Compound; Space group; Case; Theory; ²⁷Al quadrupolar coupling constant [MHz]; Atomic spin population (Voronoi partitioning) [electrons]
α-Al2O3; R-3c; N on O's site next to Y on Al's site, charge 0, spin 1/2, about C1 symmetry, nucleus: Al with 5 O at 1.86 to 2.00 Å and 1 N at 1.88 Å, 1.88 Å from the atom with the most spin; r2SCAN on HSE06 geometries; -7.50; -0.002
wurtzite AlN; P63mc; Mg_Al-Ti_Al, charge -1, spin 1/2, about Cs symmetry, nucleus: Al with 4 N at 1.87 to 1.91 Å, 3.18 Å from the atom with the most spin, mean of 2 alike; r2SCAN on HSE06 geometries; -2.69; 0.008
C; Fd-3m; Al on C's site next to Mg on C's site, charge +1, spin 1, about C3v symmetry, nucleus: Al with 9 C at 1.78 to 2.11 Å and 1 Mg at 2.12 Å, part of the defect, 3.63 Å from the atom with the most spin; PBEsol on HSE06 geometries; 10.8; 0.004
cassiterite (SnO2); -; Al_Sn-Ga_Sn, charge -1, spin 1/2, about Cs symmetry, nucleus: Al with 6 O at 1.87 to 2.09 Å, part of the defect, 2.09 Å from the atom with the most spin; PBEsol on HSE06 geometries; -2.66; -0.007
wurtzite GaN; -; Al_Ga-Li_Ga, charge -1, spin 1/2, about C1 symmetry, nucleus: Al with 4 N at 1.83 to 1.92 Å, part of the defect, 3.87 Å from the atom with the most spin; PBEsol on HSE06 geometries; -5.98; 0.000
quartz (SiO2); P3221; Al_Si-S_O, charge 0, spin 1/2, about C1 symmetry, nucleus: Al with 3 O at 1.69 to 1.71 Å and 1 S at 2.33 Å, part of the defect, 2.33 Å from the atom with the most spin; r2SCAN on HSE06 geometries; 19.0; -0.008